When InGa3Al8As12 in Cm is calculated with GFN1-xTB (tight binding), the shear modulus (VRH average) is 26.33 GPa, the Young's modulus (Voigt–Reuss–Hill average) is 69.61 GPa, the highest Γ-point phonon frequency of the simulation cell is 355.7 cm-1, the E_mix (ref. InAl2As3 and GaAl2As3, both Imm2) is -14.70 meV per atom, the VRH Poisson's ratio is 0.322 and the empirically estimated Vickers hardness is 3.976 GPa.

When orthorhombic Pt4CoZn3 in Fmmm is calculated with r²SCAN, the electronic density of states near the Fermi level (within about 0.4 eV) is 0.431 states/eV per atom, the spin polarization around the Fermi energy is -41.73 % and the highest spin magnetic moment among all atomic sites is 2.153 Bohr magnetons.

When neutral antisite Y on the Ba sublattice in orthorhombic BaYAgSSe2 in Cmcm (calculated in a cell of 36 atoms) is calculated with r2SCAN+D3(BJ), the calculated largest gap near EF is 1.664 eV and the calculated highest occupied to lowest unoccupied eigenvalue gap is 0.000 eV.

We ran PET-OMat-S (machine-learned potential) on Na on the Ba site in trigonal Ba2CaS3 in P-3m1 (site fraction 1/8) and found that its energy of substitution is 2.93 eV.

We ran r²SCAN on a thin (010)-oriented layer of Ba3SnCl2 (film thickness ~10 Å, plane indexed on the ordered lattice, Sr replacing the outermost Ba atoms) and found that its work function Φ is 2.48 eV.

When a (110)-oriented tetragonal YSc4 surface in I4/m (15.5 Å thick) is calculated with r²SCAN, the electronic density of states near the Fermi level (within about 0.2 eV) is 1.832 states/eV per atom.

We ran r2SCAN+SOC on a (11-20)-oriented rhombohedral CaPdAgZn surface in R3m (4.4 Å thick) and found that its surface formation energy is 0.94 J/m².

We ran r²SCAN on the (110) surface of NpTe in Pm-3m (7.8 Å film) and found that its electronic density of states near the Fermi level (within about 0.2 eV) is 1.091 states/eV per atom, its spin polarization around the Fermi energy is 75.45 % and its highest spin magnetic moment among all atomic sites is 4.430 Bohr magnetons.

We ran HSE on a neutral O interstitial in Ba4Cu3O6Se in Im-3m (28-atom cell) and found that its electronic density of states near the Fermi level (within about 0.4 eV) is 0.127 states/eV per atom.

We ran GGA-PBEsol on S on the Te site in tetragonal GaSiTe4 in I-4 (site fraction 1/20) and found that its electronic density of states near the Fermi level (within about 0.4 eV) is 0.508 states/eV per atom.

We ran MACE-MPA-0 (machine-learned potential) on tetragonal Ba2Ca2SbBiS in I4mm and found that its stiffness matrix element C44 is 12.77 GPa, its VRH Poisson's ratio is 0.224, its polycrystalline longitudinal sound velocity is 3.455 km/s, its speed of sound (shear waves, polycrystal) is 2.060 km/s and its elastic-constant Debye temperature TD is 204.5 K.

We ran PET-MAD-S 1.6 (machine-learned potential) on Sc2AlIn3Te8 in C2/m and found that its shear modulus (VRH average) is 15.20 GPa, its Young's modulus (Voigt–Reuss–Hill average) is 40.70 GPa, its highest Γ-point phonon frequency of the simulation cell is 237.7 cm-1, its E_mix (ref. ScIn2Te4 and ScAl2Te4, both Imma) is -3.128 meV per atom, its VRH Poisson's ratio is 0.339 and its polycrystalline longitudinal sound velocity is 3.409 km/s.

When a (100)-oriented tetragonal cesium copper tribromide surface in I4/mmm (14.6 Å thick) is calculated with r²SCAN, the ionisation energy is 6.27 eV.

When a (10-10)-oriented hexagonal TaFeB surface in P-62m (20.5 Å thick) is calculated with vdW-DF-cx (remark: doubtful: it includes the strain energy of another functional's geometry), the surface formation energy is 4.31 J/m².

When a neutral Ga vacancy (next to 4 N) in trigonal InGa2N2As in P3m1 (48-site supercell, all Δμ = 0 relative to the elemental phases) is calculated with r²SCAN (remark: doubtful), the E_f is 3.63 eV.

We ran rVV10 on a sheet of ZrGeSSe3 in Cmc21 (1 layer) and found that its electron affinity χ is 4.25 eV.

We ran LDA on a neutral In vacancy (next to 1 Ga, 7 In and 5 Mg) in rhombohedral Mg6In8Ga in R-3 (30-site supercell, all Δμ = 0 relative to the elemental phases) (remark: doubtful: it includes the strain energy of another functional's geometry) and found that its E_f is 0.51 eV.

We ran SevenNet-l3i5 (machine-learned potential) on rhombohedral BaSrIn2I6 in R3 and found that its cell volume per atom is 52.1 Å3/atom.

We ran HSE on orthorhombic Zr4V8W4C7N in Fmm2 (remark: doubtful: it includes the strain energy of another functional's geometry) and found that its E_mix (ref. ZrV2WN2 and ZrV2WC2, both Pmma) is 9.635 meV per atom.

When a thin (110)-oriented layer of Ta4WRu (~9 Å thick) is calculated with HSE12s, the work function Φ is 4.73 eV.

We ran SCAN+rVV10 on the (100) surface of Fr4RbBr5 in Immm (7.7 Å film) and found that its electron affinity χ is 1.56 eV.

We ran HSE12+SOC on hexagonal SrCaPt6Ga4 in P6/mmm and found that its calculated E_gap is 0.00 eV.

When a (10-11)-oriented hexagonal ZrFe6Ge6 surface in P6/mmm (3.8 Å thick) is calculated with r²SCAN (remark: not the ground state; doubtful), the surface formation energy is 1.38 J/m².

When Cu on the Co site in cubic Mn3Co in Pm-3m (site fraction 1/8) is calculated with GGA-PBEsol (remark: doubtful), the energy of substitution is 0.82 eV.

We ran HSE on cubic W6PtAl in Pm-3 (remark: doubtful: it includes the strain energy of another functional's geometry) and found that its formation energy is -0.04 eV atom⁻¹.

We ran r²SCAN on a (100)-oriented CaBe2Ge2-type SrPd2Sb2 surface (13.9 Å thick) and found that its surface formation energy is 0.70 J/m².

We ran HSE on a (110)-oriented tetragonal RhPdZnGa surface in P4mm (6.4 Å thick) and found that its calculated E_gap is 0.00 eV.

When a (001)-oriented orthorhombic Ta3WMo8 surface in Immm (9.5 Å thick) is calculated with PET-OMat-S (machine-learned potential), the surface formation energy is 3.38 J/m².

We ran r2SCAN+SOC on trigonal Th2N2S in P-3m1 and found that its calculated direct gap Eg,dir is 1.969 eV.

When a neutral Ge vacancy (site 5 of 10) in triclinic Ge10Si5C in P1 (calculated in a cell of 32 atoms) is calculated with r²SCAN, the mean outward relaxation of the nearest neighbours around the defect is -0.159 Å and the max. displacement of host atoms is 0.238 Å.

When the (110) surface of wolframite-type ScNbO4 in P2/c (3.7 Å film) is calculated with GGA-PBEsol, the electron affinity χ is 3.68 eV.

We ran PET-OMAD-S (machine-learned potential) on a (100)-oriented tetragonal BaMgAg surface in I4/mmm (7.1 Å thick) and found that its surface formation energy is 0.51 J/m².